First-principles data

At the PBEsol level, the band of the skeletal bend at N bonded to two C and Si (mixed with the motion of the slab's own bonds; the higher in wavenumber of 2 such; one mode per cell) at the reacting site after the step Hf(NEtMe)4 → Hf(NEtMe)3* + NEtMe* on clean Si(100)-p(2×2) with buckled dimers (cell area 1.2 nm²) (remark: not checked against measurements; the product may have lower forms; less sure, as it couples to atoms that were held; rough, from few k-points) shows a sum of the two in-plane components of the infrared intensity per cell of 1.4 km/mol.